DFT results

Q: What does r2SCAN+D3(BJ)-ATM give for C₉H₄Cl₃IO (P-1) (under 6 GPa)?
A: The reciprocal of the direction-averaged inverse hole effective mass is 1.984 m0.

Q: What does DFT-PBEsol give for In2GaBNP3 (P1) (-1% biaxial strain in the (010) plane) (remark: doubtful: the gap is so narrow that the bands may be inverted)?
A: The reciprocal of the direction-averaged inverse hole effective mass is 0.207 m0.